Crystal	Functional	Remark	Result
monolayer MoSi2N4 stacked on monolayer BiTeI	r2SCAN+rVV10	-	areal binding energy 14.17 meV/Å²; vdW gap width 3.508 Å; interface dipole -0.079 eV
Sc3Si5 on Si(001), with segregated S	r2SCAN meta-GGA	-	interfacial energy γ 0.64 J/m²
La2Sn5 on AlN(10-10)	r2SCAN meta-GGA	-	interfacial energy γ 1.06 J/m²
monolayer MoTe2 stacked on monolayer Sb2Te3	r2SCAN+rVV10	-	areal binding energy 16.41 meV/Å²; vdW gap width 3.679 Å; interface dipole -0.026 eV
AlZr/a-HfO2 gate stack	r2SCAN meta-GGA	a learned potential made the glass	vacuum WF of the gate electrode with the dielectric removed 3.674 eV; unrelaxed work of separation 2.404 J/m²
film of rhombohedral HgIn(01-12) on rhombohedral BaTiF6(01-12)	r2SCAN+rVV10	this method failed a lab check: work of separation	separation work 0.34 J/m²
CuPd(110) on WO3(010) (monoclinic tungsten trioxide structure)	r2SCAN+rVV10	-	interfacial spacing d 1.55 Å
Pb(001)/Pd2Si(0001) (Fe2P structure)	r2SCAN+rVV10	-	ideal work of separation (W_sep) 1.89 J/m²; Wad (capped at 2γ_metal) 0.93 J/m²; wetting angle θ 0 degrees; interfacial spacing d 2.05 Å
Hf3Mn/a-Al2O3 gate stack	r2SCAN with HSE06 band edges	a learned potential made the glass; doubtful	Schottky barrier Φp 4.612 eV
interface of β-Al1.25In0.25Ga0.5O3 with β-(Al0.25Ga0.75)2O3 on β-(Al0.25Ga0.75)2O3(001)	a dielectric-dependent hybrid + SOC	-	CBO (β-(Al0.25Ga0.75)2O3 − β-Al1.25In0.25Ga0.5O3) -0.274 eV; calculated band gap of β-Al1.25In0.25Ga0.5O3 5.998 eV; calculated band gap of β-(Al0.25Ga0.75)2O3 5.547 eV
interface of β-Ga2O3 with β-(In0.125Ga0.875)2O3 on β-Ga2O3(001)	a dielectric-dependent hybrid + SOC	this method failed a lab check: barrier for holes	VBO (β-Ga2O3 − β-(In0.125Ga0.875)2O3) -0.010 eV
crystalline NbTaC2/a-Al2O3 gate stack	r2SCAN with HSE06 band edges	a learned potential made the glass; doubtful	Schottky barrier Φp 4.309 eV
Cu on InGaAs2(001)	r2SCAN with HSE06 band edges	this method failed a lab check: a barrier's change between two contacts on one III–V crystal; this method failed a lab check: a barrier's change between two nitrides or other such compounds on Si or Ge	Schottky barrier Φn 0.06 eV; Schottky barrier Φp 0.46 eV
L12 Ni3Si(110) deposited on trigonal Nd2O2S(0001)	r2SCAN+rVV10 with HSE06 band edges	this method failed a lab check: a barrier's change between two metals on one substrate; 4f levels left out	Schottky barrier Φn 1.49 eV; Schottky barrier Φp 2.40 eV
a-Si0.6Hf0.4O2 on InGaAs2	r2SCAN with hybrid band edges	a learned potential made the glass; this method failed its lab check	CBO (Si0.6Hf0.4O2 minus InGaAs2) 3.613 eV; VBO (barrier for holes from InGaAs2 into Si0.6Hf0.4O2) 3.847 eV
tetragonal AgGaS2(103)/tetragonal AgAlSe2(103)	r2SCAN+rVV10	not checked against measurements	VBO (AgGaS2 − AgAlSe2) -0.08 eV; CBO (AgGaS2 − AgAlSe2) -0.27 eV